Simulation summary

Compound & Symmetry & Case & Functional & Remark & Result \\
\hline
an O vacancy near the interface of HfO2/SiO2 on Si(001) (model 2) & - & 1.0 Å into the amorphous SiO2 from interface 3, the second interface of SiO2 with HfO2, at a site bonded to 2 Si & HISS & one site in one model; one charge is only metastable; the same calculation in HSE06 missed its lab check & (+1/0) charge transition level above the Si VBM -0.43 eV \\
Si(111) surface with each topmost Si atom capped by a single OH & - & etch step (*Si)3Si(OH) + H2O(g) + H2O(g) → (*Si)2Si(OH)2 + *SiH + H2O(g) (H2O breaking the Si-Si back bond, with a second H2O as the proton's relay), lateral cell size: 1.15 nm² & HSE06-D3(BJ)//r2SCAN+rVV10 & not checked against measurements; a better way to the gas may need less & energy required to desorb the volatile reaction product 0.76 eV \\
α-cristobalite SiO2(101) surface with 4.9 single silanol groups per nm² & - & band of the bend of OH bonded to Hf (mixed with the bend of OH bonded to Hf and Si; one mode per cell) at the reacting site after the step Hf-O-H* + Zr(NMe2)4 → Hf-O-Zr(NMe2)3* + HNMe2 (earlier: HfCl4 binds at O-H and loses Cl as HCl, then H2O replaces the grafted group's Cl with OH, releasing HCl (three times)), slab model with a cell area of 1.6 nm² & r2SCAN+rVV10 & such values missed their lab check in r2SCAN+rVV10; the product may have lower forms; less sure, as it couples to atoms that were held & harmonic vibrational frequency 567 1/cm; harmonic wavenumber ν̃ of the deuterated analogue (D instead of H) 422 1/cm \\
otherwise clean Ge(001)-2×1 in which one Ga atom replaces the first atom's dimer partner & - & reaction H* + H* → H2(g) (recombinative desorption) at neighbouring atoms of two dimers in one row (Ge-H and Ge-H), 2.56 nm² simulation cell & rev-vdW-DF2//r2SCAN+rVV10 & not checked against measurements; includes a rearrangement after desorption & E_des (product) -0.06 eV \\
metathesis reaction Nb(CH3)Cl4 + Al(CH3)3 → Nb(CH3)2Cl3 + Al(CH3)2Cl in the gas phase & - & - & PW6B95-D3(BJ)//ωB97X-D3(BJ) & not checked against measurements & H(products) − H(reactants) at 298 K -40.4 kJ/mol \\
cubic Y2O3 & Ia-3 & Cl on O's site, net spin 0 μB at charge +1 and 1 μB at charge 0 & r2SCAN & such values missed their lab check & ΔE_rel at q = +1, initial geometry q = 0 1.24 eV; Huang–Rhys factor in charge state +1, starting from the geometry of charge state 0 33; ħω_eff, charge state q = +1, along the +1/0 configuration coordinate 32 meV; ħω_eff, charge state q = 0, along the +1/0 configuration coordinate 33 meV \\
(000-1) face of 4H-SiC with one hydrogen atom bonded to every surface carbon atom & - & etch step (*Si)3CH + CF3(g) → (*Si)3C• + CHF3(g) (CF3• taking H), lateral cell size: 0.98 nm² & transition-state theory on RPBE//r2SCAN+rVV10 & r2SCAN+rVV10 missed its lab check on barriers; on the hexagonally stacked one of this polytype's two terraces; semilocal DFT tends to lower or remove radicals' barriers & base-10 logarithm of the reaction rate in s⁻¹ per unoccupied site, starting from the gaseous reactant at 1 Torr and 25 °C -1.1; base-10 logarithm of the reaction rate in s⁻¹ per unoccupied site, starting from the gaseous reactant at 1 Torr and 250 °C 0.5; base-10 logarithm of the reaction rate in s⁻¹ per unoccupied site, starting from the gaseous reactant at 1 Torr and 600 °C 1.5 \\
an extra W atom in amorphous Ga2O3 & - & charge +5, mean over cells' lowest sites & r2SCAN & a learned potential made the glass; charge or spin leaves the guest in some cells & electrons lost by W according to Bader charge analysis 2.98 e; total magnetization 1 μ_B \\
hafnon (hafnium orthosilicate) & - & (Si_Hf–Si_Hf) defect complex, charge -1, spin 1/2, about C1 symmetry, nucleus: O with 2 Si at 1.64 to 2.07 Å and 1 Hf at 2.18 Å, 2.07 Å from the atom with the most spin & r2SCAN on HSE06 geometries & this charge is never the stable one; in a test radical the isotropic part was over 25% off the all-electron value & isotropic hyperfine parameter a for ¹⁷O -56.7 MHz; electron–nuclear dipolar coupling constant T for ¹⁷O (A∥ = A_iso + 2T) -10.6 MHz \\
hydroxylated m-HfO2(-111) (2.3 terminal OH and 2.3 μ-OH per nm²) & - & band of the torsion of OH bonded to Hf (mixed with the motion of the slab's own bonds; one mode per cell) at the reacting site before the step O-H* + SiH3(NSi2H6) → O-SiH3* + disilazane, slab model with a cell area of 1.3 nm² & r2SCAN+rVV10 & not checked against measurements; less sure, as it couples to atoms that were held & IR band intensity per simulation cell (electric field along the surface normal) 21 km/mol \\
palladium monosilicide & Pnma & free-standing 0.47 nm diameter [010] nanowire, 4-atom Pd2Si2 repeat unit & r2SCAN & - & electronic DOS per atom at the Fermi energy (smearing applied, Fermi energy in the bandgap) 0.104 states/(eV atom) \\
amorphous indium gallium zinc oxide with an atomic ratio of In:Ga:Zn = 4:1:1 & - & In atom (bonded to 6 O; 2.68 Å from the defect) at interstitial H (charge -1; as a hydroxyl; nearest metals In at 2.6 Å, In at 2.6 Å, In at 2.7 Å, Ga at 3.1 Å and In at 3.1 Å) & r2SCAN & such values missed their lab check, which had only other elements; a learned potential made the glass; metals trap two of the electrons, and in HSE06 such forms are almost never as stable as charge +1; includes a lasting rearrangement of the glass & ¹¹⁵In nuclear quadrupole coupling constant (C_Q) 173 MHz; quadrupolar asymmetry 0.30 \\